Simulation summary

| formula | symmetry | case | theory | remark | result |
|---|---|---|---|---|---|
| CHOH adsorbed on Ru(10-15) with a precoverage of 5.9 C₂H₅ nm⁻² | - | lateral cell area: 1.35 nm² | r2SCAN+rVV10//rev-vdW-DF2 | the same calculation in rev-vdW-DF2 missed its lab check on clean surfaces; the layer rearranges into a higher form than its reference, and a lower one may exist; the layer has a lower arrangement that the search missed; the search may have missed a lower arrangement of the layer | formation energy (against CH4(g), H2O(g) and H2(g)) 1.33 eV; change in adsorption energy from the clean surface (positive if weaker) 0.42 eV |
| Si-Si bond cleavage in SiF₃-SiH₂SiH₃ (a cluster model of silicon) by HF₂⁻ in aqueous solution | - | microsolvated by 3 extra waters, 1 mol/L etchant, associative route, not the most favorable path found | ωB97M-V/SMD//B3LYP-D4 | this method missed its lab check; rough, as a constrained structure stands in for a saddle | Gibbs energy barrier at 25 °C (largest rise from the reactants or any minimum reached first) 53.5 kJ/mol |
| monoclinic zirconium oxide | #14 | Zr-site Ir, charge -2, spin 1/2, about C1 symmetry, nucleus: Zr with 7 O at 2.06 to 2.29 Å and 1 Ir at 2.83 Å, 2.83 Å from the atom with the most spin | DD-PBE0 on HSE06 geometries | not checked against measurements; this charge is never the stable one | quadrupole coupling eQVzz/h of ⁹¹Zr -18.5 MHz |
| surface reaction SiH₃CH₃* → SiH₂CH₃* + H* on silicon-terminated NiSi₂(111) precovered with 5.2 CH₃/nm² | - | lateral cell area: 1.15 nm² | rev-vdW-DF2 | this method missed its lab check on clean surfaces' barriers | activation barrier from the adsorbed reactant 0.88 eV; reverse activation barrier from the separately adsorbed products 1.34 eV; energy of the transition state relative to the gas-phase reactant 0.61 eV; energy of the transition state less that on the clean surface, both relative to the gas 0.15 eV |
| amorphous Ga-Zn oxide (Ga:Zn = 1:2) | - | O atom (bonded to 2 Ga and 1 Zn; 3.57 Å from the defect) at interstitial H (charge +1; as a hydroxyl; nearest metals Zn at 2.4 Å, Zn at 2.5 Å, Ga at 2.6 Å, Zn at 2.7 Å and Ga at 3.4 Å) | HSE06 on r2SCAN geometries | such values missed their lab check; a learned potential made the glass; includes a lasting rearrangement of the glass | quadrupole coupling C_Q of ¹⁷O 5.11 MHz |
| decomposition of adsorbed SiCl(CH₃)₃ to adsorbed SiCl(CH₃)₂ and adsorbed CH₃ on the Ni(111) surface | - | - | harmonic transition-state theory on RPBE//rev-vdW-DF2 | a lower path, on which other bonds change too, may exist; the reactant is unbound in this method, so this means little | log10 of the forward rate constant in s⁻¹ (200 °C) -7.8; log10 of the forward rate constant in s⁻¹ (300 °C) -4.5; log10 of the forward rate constant in s⁻¹ (400 °C) -2.2 |
| 2-atom Ni cluster on the bare InP(110) surface | - | most stable structure found, including reactions with the surface | r2SCAN+rVV10 | this method missed its lab check; an atom lies within the surface; includes the cost of raising sunken adatoms to the surface; it reacts with the surface, and a lower structure may well be missing | binding energy per atom against isolated adatoms (positive if bound) 0.51 eV |
| (11-20) face of alpha-AlF₃ | - | ligand transfer F* + SiHCl(CH3)2 → Cl* + SiHF(CH3)2, which hands Cl to a top Al atom (originally bonded to 5 F), A = 1.39 nm² per surface cell | rev-vdW-DF2//r2SCAN+rVV10 | not checked against measurements; the ligand ends on another atom | reaction energy (from the most strongly bound state found to the separated products) 1.24 eV |